Compound, Case, Functional, Remark, Result
O vacancy with added 2 H near the interface of SiO2 on the polar faces of 4H-SiC, "in a-SiO₂ 0.9 Å from interface 1, the Si-face 4H-SiC(0001)/a-SiO₂ interface", TASK, one site in one model; one charge is only metastable; the passivant doesn't stay bonded at the defect; the same calculation in HSE06 missed its lab check, thermodynamic transition level ε(+4/+2) relative to the 4H-SiC valence band maximum -0.99 eV; thermodynamic transition level ε(+3/+2) relative to the 4H-SiC valence band maximum -2.11 eV
H interstitial near the Al₂O₃/4H-SiC(0001) interface, "4.8 Å into the 4H-SiC from interface 2, the C face, (000-1), of 4H-SiC against Al2O3, bonded to 1 C + 1 Si at charge +1, bonded to 3 Si at charge -1", r2SCAN, one site in one model; a metastable level in HSE06; the same calculation in HSE06 missed its lab check, thermodynamic transition level ε(+1/0) relative to the 4H-SiC valence band maximum 1.91 eV; thermodynamic transition level ε(0/-1) relative to the 4H-SiC valence band maximum 0.80 eV